| compound | system | method | remark | result |
|---|---|---|---|---|
| (1̄11)-oriented monoclinic HfO₂ after surface hydroxylation (2.3 × 10¹⁴ terminal and 2.3 × 10¹⁴ bridging OH groups/cm²) | O atom (in C2F3O2; bonded to C, and to Hf of the surface; one of 2 alike) of the adsorbed product of the step OH* + CF3COOH → O2CCF3* + H2O, adsorbate coverage of 0.76 per nm² | PBEsol ΔSCF on r2SCAN+rVV10 geometries | not checked against measurements; the product may have lower forms | core-level O 1s binding-energy shift (relative to O bonded to C in gaseous CF3COOH) -1.87 eV |
| amorphous multicomponent oxide with In, Ga and Zn cations in a mole ratio of 1:1:4 | Zn atom (bonded to 4 O and 1 H; to 4 O without the defect; 1.70 Å from the defect) at an O vacancy holding one H (charge -1; as H on metal; the missing O was bonded to 4 Zn; nearest metals Zn at 1.5 Å, Zn at 1.7 Å, In at 2.1 Å, Zn at 2.7 Å and Zn at 3.3 Å) | HSE06 on r2SCAN geometries | such values missed their lab check; a learned potential made the glass; it may ionize in a larger cell; metals trap two of the electrons, and in HSE06 such forms are almost never as stable as charge +1 | quadrupole coupling C_Q of ⁶⁷Zn 8.6 MHz |
| the gas-phase ion-pair formation e⁻ + SiMe2(nPr) → SiMe2⁻ + nPr⁺ (rearranged) + e⁻ | - | r2SCAN-D4//ωB97X-D3(BJ) | not checked against measurements | thermochemical threshold energy at 0 K 9.20 eV |
| the reaction cyclo[CCCCHCHCH]* → CCHCHCHCC* on Al-terminated Al3Ti(110) | - | RPBE//rev-vdW-DF2 | the saddle has no imaginary mode on a rigid slab | activation barrier from the adsorbed reactant 1.34 eV |